Calculated properties

We ran r²SCAN on Ti$_5$Zn [P$\bar{6}$2m, no. 189] and found that its magnetisation is 0.008 T and its spin polarisation at Fermi level is -12 %.
When Ge$_2$Te$_2$S [Cmc2$_1$, no. 36] is calculated with r2SCAN+rVV10 (remark: elastically unstable), the elastic constant (C11) is 65.4 GPa, the elastic constant (C12) is 30.4 GPa, the elastic constant (C13) is 28.6 GPa, the elastic constant (C22) is 58.8 GPa, the elastic constant (C23) is 27.2 GPa and the elastic constant (C33) is 64.6 GPa.
When LaIr$_3$B$_2$ [P6/mmm, no. 191] is calculated with r²SCAN, the resistivity times mean free path along worst axis is 23.4 ×10⁻¹⁶ Ω m².
When CaLaCrMoO$_6$ [Pc, no. 7] is calculated with HSE, the computed least direct gap is 1.60 eV.
We ran r²SCAN on YMnPdSi$_2$ [I$\bar{4}$m2, no. 119] and found that its field gradient Vzz (Y) is 0.52 ×10²¹ V/m², its field gradient's asymmetry (Y) is 0.54, its field gradient Vzz (Mn) is -0.79 ×10²¹ V/m², its field gradient's asymmetry (Mn) is 0.06, its quadrupole coupling size (Mn) is 6.29 MHz and its highest NQR line (Mn) is 1.89 MHz.
When MgScAlO$_4$ [R3m, no. 160] is calculated with r²SCAN, the energy of formation is -3.4 eV per atom.
We ran r²SCAN on Rh$_4$PdPt$_8$ [C2/m, no. 12] and found that its states at the Fermi level is 1.30 per eV per atom.
We ran r2SCAN shifted to the HSE06 gap on TlZnBe$_3$F$_9$ [P$\bar{6}$c2, no. 188] and found that its onset of direct absorption at 1 per μm is 6.53 eV, its computed onset above band gap is 0.08 eV, its onset of direct absorption at 10 per μm is 6.63 eV, its direct absorption at 589 nm is 0.00 per μm and its efficiency of an ideal solar cell 0.5 μm thick by direct absorption is 0.0 %.